Calculated properties

| formula | case | functional | remark | harmonic normal-mode frequency [cm^-1] |
|---|---|---|---|---|
| (101) surface of α-cristobalite SiO2 with 4.9 Q³ silanols/nm² | band of the Si-O stretch of OH bonded to Si (one mode per cell) at the reacting site after the step O-Hf(C5H5)(NMe2)(OH)* + H2O → O-Hf(C5H5)(OH)2* + HNMe2 (earlier: HfCp(NMe2)3 binds at O-H and loses NMe2 as HNMe2, then H2O replaces the grafted group's NMe2 with OH, releasing HNMe2), A_cell = 1.6 nm² | GGA-PBEsol | such values missed their lab check in r2SCAN+rVV10; the product may have lower forms | 936 |